Relaxed structures from a DFT study of Ru(acac)2(CO)2 adsorbed on Ru(10-15) precovered with 8.9 H per nm²

They can include metastable forms and reference structures, such as a clean host or a free molecule. Learned potentials proposed many of the starting structures, and made any amorphous part.

A slab (C12H29O6Ru101), relaxed in rev-vdW-DF2 with the first 50 atoms held:
148
Lattice="14.2115 0 0 -6.4626 11.9131 0 0 0 27.5" pbc="T T F"
Ru 7.378 0.919 6
Ru 6.086 3.301 6
Ru 4.793 5.684 6
Ru 3.501 8.067 6
Ru 2.208 10.449 6
Ru 0.273 0.148 6.134
Ru -1.02 2.53 6.134
Ru -2.312 4.913 6.134
Ru -3.605 7.296 6.134
Ru -4.897 9.678 6.134
Ru 4.793 1.058 6.803
Ru 3.501 3.441 6.803
Ru 2.208 5.824 6.803
Ru 0.916 8.206 6.803
Ru -0.377 10.589 6.803
Ru 11.899 0.287 6.937
Ru 10.607 2.67 6.937
Ru 9.314 5.053 6.937
Ru 8.022 7.435 6.937
Ru 6.729 9.818 6.937
Ru 2.208 1.198 7.607
Ru 0.916 3.581 7.607
Ru -0.377 5.963 7.607
Ru -1.669 8.346 7.607
Ru -2.962 10.729 7.607
Ru 9.314 0.427 7.741
Ru 8.022 2.81 7.741
Ru 6.729 5.192 7.741
Ru 5.437 7.575 7.741
Ru 4.144 9.957 7.741
Ru -0.377 1.338 8.41
Ru -1.669 3.72 8.41
Ru -2.962 6.103 8.41
Ru -4.254 8.485 8.41
Ru -5.547 10.868 8.41
Ru 6.729 0.567 8.544
Ru 5.437 2.949 8.544
Ru 4.144 5.332 8.544
Ru 2.852 7.714 8.544
Ru 1.559 10.097 8.544
Ru 11.25 1.477 9.214
Ru 9.957 3.86 9.214
Ru 8.665 6.242 9.214
Ru 7.372 8.625 9.214
Ru 6.08 11.008 9.214
Ru 4.144 0.706 9.348
Ru 2.852 3.089 9.348
Ru 1.559 5.471 9.348
Ru 0.267 7.854 9.348
Ru -1.026 10.237 9.348
Ru 8.669 1.62 10.019
Ru 7.375 4.004 10.019
Ru 6.075 6.381 10.005
Ru 4.791 8.763 10.003
Ru 3.496 11.153 10.014
Ru 1.562 0.833 10.128
Ru 0.267 3.234 10.118
Ru -1.026 5.614 10.127
Ru -2.334 7.997 10.134
Ru -3.617 10.363 10.143
Ru 6.071 1.749 10.79
Ru 4.779 4.145 10.772
Ru 3.489 6.523 10.779
Ru 2.201 8.903 10.806
Ru 0.899 11.284 10.809
Ru 11.867 3.368 10.946
Ru 10.61 5.722 10.921
Ru 9.28 8.141 10.921
Ru 8.009 10.51 10.943
Ru 13.172 0.979 10.965
Ru 3.465 1.907 11.61
Ru 2.182 4.265 11.624
Ru 0.892 6.625 11.639
Ru -0.409 9.049 11.608
Ru -1.69 11.399 11.618
Ru 10.593 1.121 11.717
Ru 9.298 3.52 11.716
Ru 8 5.889 11.722
Ru 6.68 8.252 11.736
Ru 5.391 10.632 11.714
Ru 0.884 2.056 12.34
Ru -0.393 4.374 12.326
Ru -1.705 6.79 12.329
Ru -4.3 11.549 12.393
Ru 7.981 1.261 12.536
Ru 6.682 3.645 12.501
Ru 5.38 5.988 12.481
Ru 4.114 8.376 12.473
Ru 2.814 10.786 12.501
Ru -3.012 9.156 12.617
H 3.782 0.503 13.009
Ru 9.952 6.871 13.049
H -0.045 7.586 13.009
Ru 12.625 2.229 13.129
Ru 8.628 9.338 13.139
H 9.634 0.6 13.232
H 8.313 2.979 13.22
Ru 11.319 4.62 13.24
H 7.009 5.367 13.25
Ru 7.37 11.786 13.157
Ru 5.447 1.454 13.271
Ru 4.157 3.8 13.284
Ru 2.895 6.165 13.266
Ru 1.621 8.568 13.258
Ru 0.309 10.963 13.29
H 7.077 8.424 13.435
H 5.84 10.88 13.409
H 1.187 0.63 13.681
H 11.225 2.969 13.957
H 6.924 0.751 14.117
H 3.073 7.821 14.121
H 1.848 10.184 14.099
C -2.043 9.575 14.172
H 12.928 0.902 14.334
H 4.915 2.698 14.481
H 3.557 4.998 14.481
O -1.058 10.089 14.682
O 9.824 6.579 15.023
H 8.379 4.392 15.183
C 10.329 5.309 15.183
H 6.135 8.993 15.263
O 8.886 9.159 15.328
C -2.477 5.119 15.402
H 0.663 6.322 15.395
H 0.1 4.622 15.535
Ru -3.408 8.406 15.507
H 6.755 10.623 15.535
C -1.464 6.124 15.601
O -1.622 7.388 15.654
H 9.688 3.332 15.775
H -2.192 4.142 15.798
C 9.313 4.363 15.762
C -0.064 5.652 15.88
C 6.657 9.626 16.001
C 8.005 9.056 16.29
C -2.963 9.951 16.413
H 9.082 4.677 16.796
H 6.045 9.695 16.907
H 0.112 5.702 16.968
O -2.803 10.891 17.067
O -3.746 7.565 17.355
C 8.239 8.45 17.528
C 9.365 7.741 17.985
H 7.399 8.489 18.219
H 9.608 6.033 19.252
C 9.328 7.093 19.344
H 8.342 7.171 19.814
H 10.078 7.569 19.993
